According to r2SCAN meta-GGA, the Σ59 (7-13)[11-2] symmetric tilt grain boundary in CsCl-type IrAl (remark: not checked against measurements) has a work of separation of the interface of 3.45 J m-2.

According to DFT (PBEsol), the Σ29 (520)[001] symmetric tilt grain boundary in bcc Mo (remark: not checked against measurements) has a work of separation of the interface of 4.84 J m-2.

At the RPBE level, the Σ7 (321)[-111] symmetric tilt grain boundary in CsCl-type RhAl (remark: not checked against measurements) shows a work of separation of the interface of 2.61 J m-2.

According to DFT (PBEsol), the (111) twin boundary in β-Ga2O3 (remark: not checked against measurements) has a work of separation of the interface of 2.13 J m-2.